[PBEsol] Ni2Cu2AlIn2 in Amm2 (remark: doubtful: the cell and its end members may not have kept one structure): energy of mixing from Ni2Cu2Al3 and Ni2Cu2In3 in the I4mm structure = 39.28 meV/atom
[HSE06] Ni2Cu2Al2In in Amm2 (remark: doubtful: it includes the strain energy of another functional's geometry): energy of mixing from Ni2Cu2Al3 and Ni2Cu2In3 in the I4mm structure = 44.13 meV/atom